DFT results

As1 Pd6 S1(001) [P21/c] by RPBE -> E_ads(H) from RPBE -0.06 eV
ThRu2B2 [Fddd], (110) surface, slab: large by RPBE -> E_ads(H) from RPBE -0.80 eV, E_ads(N) from RPBE -1.48 eV, ΔE_H* − ΔE_N* (RPBE) 0.69 eV
Mn1 W1 Zr1(011) [Imma] by RPBE -> E_ads(H) from RPBE -0.63 eV, E_ads(N) from RPBE -1.48 eV, ΔE_H* − ΔE_N* (RPBE) 0.85 eV
Cd1 Pt2 Ti1(001) [Pmma] by RPBE -> E_ads(H) from RPBE 0.18 eV
Ga5 Pt6 Tl1(11-20) [P-62m], slab: large by RPBE -> E_ads(H) from RPBE -0.26 eV, E_ads(S) from RPBE 0.15 eV, ΔE_H* − ΔE_S* (RPBE) -0.41 eV
Ag2 As7 Ga2 In6 Te3(010) [C2], slab: large by RPBE -> E_ads(H) from RPBE -0.42 eV, E_ads(Cl) from RPBE -0.25 eV, ΔE_H* − ΔE_Cl* (RPBE) -0.17 eV
La17 Se24(001) [I-4] by RPBE -> E_ads(H) from RPBE -0.06 eV, E_ads(N) from RPBE 0.03 eV, ΔE_H* − ΔE_N* (RPBE) -0.09 eV
Cu1 Si1 Ti1(11-21) [P-62m] by RPBE -> E_ads(H) from RPBE -0.78 eV
TlHf21Sb13N15 [R3], (0001) surface, slab: large by RPBE -> E_ads(H) from RPBE -0.28 eV
IrBe2Al [Fm-3m] by RPBE -> E_ads(H) from RPBE -0.11 eV
Cu2 Nb3 Tl2(001) [P4/mmm], slab: large by RPBE -> E_ads(H) from RPBE -0.17 eV
NiAs-type TiSb(10-10) by RPBE -> E_ads(H) from RPBE -0.59 eV, E_ads of NH2 (RPBE) -1.32 eV, H adsorption energy minus NH2 adsorption energy (RPBE) 0.73 eV
Cu2 Ni3(100) [C2/m] by RPBE (remark: relaxed again to a volume 9% larger than its try's) -> E_ads(H) from RPBE -0.35 eV, E_ads of OH (RPBE) -0.08 eV, H adsorption energy minus OH adsorption energy (RPBE) -0.27 eV
Ga1 Ge2 Ni6 Sb1 [P3m1] by RPBE (remark: +0.05 eV on another face) -> E_ads(H) from RPBE -0.51 eV
H8 Ni7(100) [Fm-3m] by RPBE -> E_ads(H) from RPBE 0.22 eV
Ba4 Ca1 Ge2(100) [C2/c] by RPBE (remark: relaxed again to an a axis 6% longer than its try's) -> E_ads(H) from RPBE -0.89 eV, E_ads(N) from RPBE -0.62 eV, ΔE_H* − ΔE_N* (RPBE) -0.27 eV
Ge1 Mn8(301) [I4/mmm], slab: large by RPBE (remark: relaxed again to a c axis 7% shorter than its try's) -> E_ads(H) from RPBE -0.57 eV, E_ads(N) from RPBE -1.11 eV, ΔE_H* − ΔE_N* (RPBE) 0.53 eV
As1 Cu3 S1 Se3 [Cm] by RPBE -> E_ads(H) from RPBE -0.32 eV, E_ads of CO (RPBE) -0.41 eV, H adsorption energy minus CO adsorption energy (RPBE) 0.09 eV
Pd1 Pt1 Si2 [P21/m], slab: large by RPBE -> E_ads(H) from RPBE -0.55 eV, E_ads(S) from RPBE -0.73 eV, ΔE_H* − ΔE_S* (RPBE) 0.18 eV
Bi7 Ni1 Zr3(100) [Pnma] by RPBE -> E_ads(H) from RPBE 0.20 eV
Pt1 Ru3(0001) [P-3m1], slab: large by RPBE -> E_ads(H) from RPBE -0.06 eV
Er1 H5 Ru2(151) [Cmmm] by RPBE -> E_ads(H) from RPBE -0.05 eV
Ni4 Sr3(0001) [R-3m], slab: large by RPBE -> E_ads(H) from RPBE -0.49 eV, E_ads of CO (RPBE) -0.39 eV, H adsorption energy minus CO adsorption energy (RPBE) -0.10 eV
MnFeSn4 [P4/m], (101) surface, slab: large by RPBE -> E_ads(H) from RPBE 0.11 eV, E_ads(S) from RPBE -0.69 eV, ΔE_H* − ΔE_S* (RPBE) 0.80 eV